Calculated properties

With r²SCAN-D4/SMD//B3LYP-D4, we obtain for the aqueous cleavage of the Si-C bond of Si(OH)3-CH=CH2 (a cluster model of a low-k film, as made or after a plasma) by HF2⁻ (plus 3 explicit H2O, etchant conc. 1 M, proceeding associatively) (remark: this method missed its lab check; the change with temperature is unreliable) a log10(k_Eyring/s⁻¹) per bond at 80 °C with 1 mol/L etchant of -3.4.

With PBE0-D3(BJ)/SMD//B3LYP-D4, we obtain for the aqueous reaction Si(OH)₂F-NHSiH₃ + OH⁻ (Si–N scission, SiN_x cluster model) (plus 3 explicit H2O, etchant conc. 1 M, proceeding associatively) (remark: this method missed its lab check; the change with temperature is unreliable; ωB97M-V's Si-N barriers are far below those from measured etch rates) a log10(k_Eyring/s⁻¹) per bond at 80 °C with 1 mol/L etchant of 4.5.

Calculations on the aqueous cleavage of the B-O bond of [B(OH)3-OH]⁻ by H2O2 (keeping its O-O bond) (explicit solvation by 3 extra waters, 1 molar etchant, dissociative channel) with DLPNO-CCSD(T)/CBS//B3LYP-D4 plus ωB97M-V/SMD solvation (remark: this method missed its lab check; the change with temperature is unreliable) yield a log10(k_Eyring/s⁻¹) per bond at 80 °C with 1 mol/L etchant of 3.2.

Calculations on the aqueous cleavage of the Si-O bond of Si(OH)3-OB(OH)3⁻ (a cluster model of borosilicate glass) by water (helped by H3PO4) (3 further explicit waters, etchant at 1 mol/L, associative path) with PBE0-D3(BJ)/SMD//B3LYP-D4 (remark: this method missed its lab check; the change with temperature is unreliable) yield a log10(k_Eyring/s⁻¹) per bond at 80 °C with 1 mol/L etchant of 1.1 and a log10(k_Eyring/s⁻¹) per bond at 160 °C with 1 mol/L etchant of 2.9.

Calculations on aqueous-phase W–O bond scission by HF + H₃O⁺ in the WO₃ model cluster WO₂(OH)-OWO₂OH (microsolvated by 3 additional H2O, c(preassociated etchant) = 1 mol/L, entering ligand first adds to the metal center) with r²SCAN-D4/SMD//B3LYP-D4 (remark: this method missed its lab check; the change with temperature is unreliable; the metal has fewer neighbors than in many solids, so may react far more easily than its film; the metal may hold too few waters; ωB97M-V's barriers on metals are below measured ones; forms with a further bridge, which can be much lower, were left out) yield a log10 of the reaction rate per bond in 1/s from the Eyring equation at 80 °C with the preassociated etchant complex at 1 M of 5.0.

With ωB97M-V/C-PCM//B3LYP-D4, we obtain for the oxidation of the Si–Ge bond in the SiGe cluster model SiH(GeH₃)(SiH₃)-GeH₃ by H₂O₂ in aqueous solution (explicit solvation by 3 extra waters, 1 molar etchant, oxidation in more than one elementary step) (remark: this method missed its lab check; the change with temperature is unreliable; ωB97M-V's barriers for Ge and SiGe are far above those from measured etch rates) a log10(k_Eyring/s⁻¹) per bond at 80 °C with 1 mol/L etchant of -10.8.

With PBE0-D3(BJ)/SMD//B3LYP-D4, we obtain for the reaction in which HF, acting with HCl, splits the Si–O bond of Si(CH₃)(OH)₂–OSiH₃ (a cluster model of a low-dielectric-constant organosilicate) in water (reactants plus 3 explicit H2O, preformed etchant complex conc. 1 M, associative mechanism) (remark: this method missed its lab check; the change with temperature is unreliable) a log10 of the reaction rate per bond in 1/s from the Eyring equation at 80 °C with the preassociated etchant complex at 1 M of 1.8.

With LC-ωPBE-D3(BJ)/SMD//B3LYP-D4, we obtain for H₃O⁺-assisted hydrolysis of Hf(OH)₃–OHf(OH)₃ (a cluster mimicking HfO₂) at the Hf–O bond in water (no further explicit waters, etchant at 1 mol/L, hydrolysis) (remark: this method missed its lab check; the change with temperature is unreliable; the metal has fewer neighbors than in many solids, so may react far more easily than its film; the metal may hold too few waters; with so few waters the separated reactants lie too high, so the etchant seems too reactive; ωB97M-V's barriers on metals are below measured ones; forms with a further bridge, which can be much lower, were left out) a log10(k_Eyring/s⁻¹) per bond at 80 °C with 1 mol/L etchant of 3.4 and a log10(k_Eyring/s⁻¹) per bond at 160 °C with 1 mol/L etchant of 5.0.

Calculations on hydrolysis of Si(OSiH₃)₂(OH)–OSiH₃ (a cluster mimicking SiO₂) at the Si–O bond promoted by NH₃(aq) (plus 3 explicit H2O, etchant conc. 1 M, proceeding associatively) with ωB97M-V/C-PCM//B3LYP-D4 (remark: this method missed its lab check; the change with temperature is unreliable) yield a log10(k_Eyring/s⁻¹) per bond at 80 °C with 1 mol/L etchant of 1.8.

Calculations on the aqueous cleavage of the Si-Si bond of SiH(OH)2-SiH3 (a cluster model of silicon) by OH⁻ (3 further explicit waters, etchant at 1 mol/L, associative path) with LC-ωPBE-D3(BJ)/SMD//B3LYP-D4 (remark: this method missed its lab check; the change with temperature is unreliable) yield a log10(k_Eyring/s⁻¹) per bond at 80 °C with 1 mol/L etchant of 5.9.

Calculations on the Si–O bond-breaking reaction of the OH⁻ anion with the zirconium silicate cluster Si(OH)₃-OZr(OH)₃ in water (plus 3 explicit H2O, etchant conc. 1 M, proceeding associatively) with r²SCAN-D4/SMD//B3LYP-D4 (remark: this method missed its lab check; the change with temperature is unreliable; the metal has fewer neighbors than in many solids, so may react far more easily than its film; the metal may hold too few waters; forms with a further bridge, which can be much lower, were left out) yield a log10(k_Eyring/s⁻¹) per bond at 80 °C with 1 mol/L etchant of 1.0.

With PBE0-D3(BJ)/SMD//B3LYP-D4, we obtain for the aqueous cleavage of the Si-O bond of Si(OH)3-OSiH3 (a cluster model of SiO2) by H2PO4⁻ (3 further explicit waters, etchant at 1 mol/L, associative path) (remark: this method missed its lab check; the change with temperature is unreliable) a log10(k_Eyring/s⁻¹) per bond at 80 °C with 1 mol/L etchant of 1.9 and a log10(k_Eyring/s⁻¹) per bond at 160 °C with 1 mol/L etchant of 2.1.

With PBE0-D3(BJ)/SMD//B3LYP-D4, we obtain for Y–O bond cleavage in Y(OH)₂(H₂O)-OY(OH)₂(H₂O) (a cluster model of Y₂O₃) by HF in aqueous solution (3 additional explicit water molecules, 1 M etchant, pathway in which the metal first binds the incoming group) (remark: this method missed its lab check; the change with temperature is unreliable; the metal has fewer neighbors than in many solids, so may react far more easily than its film; the metal may hold too few waters; ωB97M-V's barriers on metals are below measured ones; forms with a further bridge, which can be much lower, were left out) a log10(k_Eyring/s⁻¹) per bond at 80 °C with 1 mol/L etchant of 8.5.

With r²SCAN-D4/SMD//B3LYP-D4, we obtain for the aqueous cleavage of the Si-H bond of Si(OSiH3)3-H (a cluster model of silicon's native oxide) by HF with H3O⁺ (reactants plus 3 explicit H2O, preformed etchant complex conc. 1 M, associative mechanism) (remark: this method missed its lab check; the change with temperature is unreliable) a log10 of the reaction rate per bond in 1/s from the Eyring equation at 80 °C with the preassociated etchant complex at 1 M of -1.1.

Calculations on the aqueous cleavage of the Si-Si bond of SiH2(OH)-SiF3 (a cluster model of silicon) by HF2⁻ (3 further explicit waters, etchant at 1 mol/L, associative path) with ωB97M-V/C-PCM//B3LYP-D4 (remark: this method missed its lab check; the change with temperature is unreliable) yield a log10(k_Eyring/s⁻¹) per bond at 80 °C with 1 mol/L etchant of 8.3.

With LC-ωPBE-D3(BJ)/SMD//B3LYP-D4, we obtain for Si-N bond breaking in silicon nitride (modeled by the cluster Si(OH)₃-NH₂) by H2O with assistance from F⁻ in aqueous solution (plus 3 explicit H2O, etchant conc. 1 M, proceeding associatively) (remark: this method missed its lab check; the change with temperature is unreliable; a lower path may exist; ωB97M-V's Si-N barriers are far below those from measured etch rates) a log10(k_Eyring/s⁻¹) per bond at 80 °C with 1 mol/L etchant of 2.0.

With LC-ωPBE-D3(BJ)/SMD//B3LYP-D4, we obtain for Si–N bond cleavage in the silicon nitride cluster model Si(NH₂)₃-NHSiH₃ by F⁻ with NH₄⁺ in aqueous solution (reactants plus 3 explicit H2O, preformed etchant complex conc. 1 M, associative mechanism) (remark: this method missed its lab check; the change with temperature is unreliable; probably overstates the barrier, as another protonated group would leave first; ωB97M-V's Si-N barriers are far below those from measured etch rates) a log10 of the reaction rate per bond in 1/s from the Eyring equation at 80 °C with the preassociated etchant complex at 1 M of 2.4.

With LC-ωPBE-D3(BJ)/SMD//B3LYP-D4, we obtain for Si–Si bond scission by OH⁻ in water for the silicon model cluster Si(OH)F₂–SiH₃ (plus 3 explicit H2O, etchant conc. 1 M, proceeding associatively) (remark: this method missed its lab check; the change with temperature is unreliable) a log10(k_Eyring/s⁻¹) per bond at 80 °C with 1 mol/L etchant of 3.3.

With r²SCAN-D4/SMD//B3LYP-D4, we obtain for the oxidation of the Ge–Ge bond in the germanium cluster model GeH₂F–GeH₃ by peracetic acid in aqueous solution (explicit solvation by 3 extra waters, 1 molar etchant, oxidation in more than one elementary step) (remark: this method missed its lab check; the change with temperature is unreliable; ωB97M-V's barriers for Ge and SiGe are far above those from measured etch rates) a log10(k_Eyring/s⁻¹) per bond at 80 °C with 1 mol/L etchant of 0.9.

With r²SCAN-D4/SMD//B3LYP-D4, we obtain for aqueous-phase Si–O bond scission in the SiO₂ model cluster Si(OH)₂F-OSiH₃ by H2O with the assistance of H₂PO₄⁻ (plus 3 explicit H2O, etchant conc. 1 M, proceeding associatively) (remark: this method missed its lab check; the change with temperature is unreliable) a log10(k_Eyring/s⁻¹) per bond at 80 °C with 1 mol/L etchant of 4.7 and a log10(k_Eyring/s⁻¹) per bond at 160 °C with 1 mol/L etchant of 4.4.

With ωB97M-V/C-PCM//B3LYP-D4, we obtain for the wet-chemical oxidation of the germanium–silicon bond in Ge(GeH₃)(SiH₃)(OH)–SiH₃ (SiGe cluster model) by aqueous peracetic acid (explicit solvation by 3 extra waters, 1 molar etchant, oxidation in more than one elementary step) (remark: this method missed its lab check; the change with temperature is unreliable; ωB97M-V's barriers for Ge and SiGe are far above those from measured etch rates) a log10(k_Eyring/s⁻¹) per bond at 80 °C with 1 mol/L etchant of -4.0.

Calculations on the breaking of the Si-O bond in a cluster model of SiO₂, Si(OSiH₃)₂(OCH₃)-OSiH₃, on reaction with F⁻ in the aqueous phase (plus 3 explicit H2O, etchant conc. 1 M, proceeding associatively) with ωB97M-V/C-PCM//B3LYP-D4 (remark: this method missed its lab check; the change with temperature is unreliable) yield a log10(k_Eyring/s⁻¹) per bond at 80 °C with 1 mol/L etchant of -1.0.

Calculations on OH⁻-induced Si–O bond scission in Si(CH₃)(OH)₂–OSi(OH)₃ (low-k OSG cluster model) in aqueous solution (plus 3 explicit H2O, etchant conc. 1 M, proceeding associatively) with ωB97M-V/C-PCM//B3LYP-D4 (remark: this method missed its lab check; the change with temperature is unreliable) yield a log10(k_Eyring/s⁻¹) per bond at 80 °C with 1 mol/L etchant of 3.7.

With r²SCAN-D4/SMD//B3LYP-D4, we obtain for the aqueous cleavage of the Sn-O bond of Sn(OH)3-OSn(OH)3 (a cluster model of SnO2) by oxalic acid (3 additional explicit water molecules, 1 M etchant, pathway in which the metal first binds the incoming group) (remark: this method missed its lab check; the change with temperature is unreliable; rough, as its top isn't a saddle; the metal has fewer neighbors than in many solids, so may react far more easily than its film; the metal may hold too few waters; ωB97M-V's barriers on metals are below measured ones; forms with a further bridge, which can be much lower, were left out) a log10(k_Eyring/s⁻¹) per bond at 80 °C with 1 mol/L etchant of 4.4.